Computed values

Formula & Space group & Case & Method & Remark & Largest shift of a host atom [Å] \\
\hline
lanthanum indium oxide La3InO3 & C2/m, No. 12 & neutral C at an interstitial site (C_{i}), 28 atoms per supercell & r²SCAN & - & 0.145 \\
intermetallic BaAg10Zn2 & P-1, No. 2 & neutral H at an interstitial site (H_{i}), 26 atoms per supercell & r²SCAN & - & 0.091 \\
intermetallic Ta13W3 & Amm2, No. 38 & neutral Ta vacancy (V_{Ta}) (site 3 of 7), 32 atoms per supercell & r²SCAN & - & 0.160 \\
Zr3Ni4Ge2Si2 & C2/m, No. 12 & neutral H at an interstitial site (H_{i}), 33 atoms per supercell & r²SCAN & - & 0.075 \\
perovskite ytterbium orthochromite & - & neutral O self-interstitial (O_{i}), 40 atoms per supercell & PBEsol & - & 0.508 \\
HgCoC4N4S4 & C2, No. 5 & neutral H at an interstitial site (H_{i}), 28 atoms per supercell & r²SCAN & - & 0.614 \\
intermetallic SrAl & Cmcm, No. 63 & neutral C at an interstitial site (C_{i}), 32 atoms per supercell & r²SCAN & - & 0.338 \\
Ge2Si & P2_1, No. 4 & neutral Li at an interstitial site (Li_{i}), 24 atoms per supercell & r²SCAN & - & 0.799 \\
RbK4CuO2Se & P4/mmm, No. 123 & neutral Rb vacancy (V_{Rb}), 36 atoms per supercell & PBEsol & - & 0.259 \\
La2Ru5Si4 & Fmmm & neutral H interstitial, 33-atom cell & r²SCAN & - & 0.091 \\
LaAu10Ag2 & P-1 & neutral H interstitial, 26-atom cell & r²SCAN & - & 0.158 \\
niobium tungsten molybdenum sulfide NbW2MoS8 & Pmm2, No. 25 & neutral Nb self-interstitial (Nb_{i}), 24 atoms per supercell & r2SCAN+D3(BJ) & doubtful: the cells may differ in a second way, such as a distortion that only some of them made, so their differences needn't come from the stated change & 0.970 \\
barium rhodium germanide BaRh6Ge4 & P-6m2, No. 187 & neutral N at an interstitial site (N_{i}), 33 atoms per supercell & r²SCAN & - & 0.321 \\
Hf3Ta2S5Se5 & P3m1 & neutral Cu interstitial, 45-atom cell & r2SCAN+D3(BJ) & - & 0.075 \\
potassium sodium phosphide KNa2P & Pmmn, No. 59 & neutral P self-interstitial (P_{i}), 32 atoms per supercell & r²SCAN & - & 1.150 \\
yttrium zinc germanide Y2Zn3Ge & Fmmm, No. 69 & neutral Ne at an interstitial site (Ne_{i}), 36 atoms per supercell & r²SCAN & - & 0.589 \\